ScAlN2 in Pmc21 by TASK => harmonic average of the effective mass of holes over crystal directions 0.487 m_e
HfZrSSe3 in Pm, no. 6 by LAK => harmonic average of the effective mass of holes over crystal directions 0.632 m_e
NaCuBrI in P3m1, no. 156 by r2SCAN+D4 (remark: doubtful) => harmonic average of the effective mass of holes over crystal directions 0.767 m_e
potassium sodium indium arsenide (KNaIn2As2) in Cm, no. 8, (1,1) superlattice by DFT-PBEsol (remark: doubtful: the gap is so narrow that the bands may be inverted) => harmonic average of the effective mass of holes over crystal directions 0.600 m_e
strontium iron copper oxide (Sr2FeCuO4) in C2/m, no. 12, (2,2) superlattice by r2SCAN+rVV10 (remark: not the ground state; doubtful) => harmonic average of the effective mass of holes over crystal directions 0.834 m_e
rubidium aluminum phosphide (RbAlP) in C2/m, no. 12 by DFT-PBEsol => harmonic average of the effective mass of holes over crystal directions 0.468 m_e
Pb3Se2I2 in C2/m, no. 12 by DFT (r2SCAN) => harmonic average of the effective mass of holes over crystal directions 0.458 m_e
delafossite AgAlO2 in R-3m by DFT-PBEsol (remark: doubtful: two programs disagree under PBEsol) => harmonic average of the effective mass of holes over crystal directions 1.103 m_e
NiPtO4 in P-3m1, 3 + 3 superlattice by EV93 => harmonic average of the effective mass of holes over crystal directions 2.614 m_e
Cs2HfF4Br2 in C2/m, no. 12 by DFT (r2SCAN) (remark: doubtful) => harmonic average of the effective mass of holes over crystal directions 4.325 m_e
Cd2SiGeN4 in P222_1, no. 17, (2,2) superlattice by DFT-PBEsol (remark: doubtful) => harmonic average of the effective mass of holes over crystal directions 1.062 m_e
Y2CuAgO4 in P-3m1, 2 + 2 superlattice by DFT (r2SCAN) (remark: doubtful) => harmonic average of the effective mass of holes over crystal directions 4.424 m_e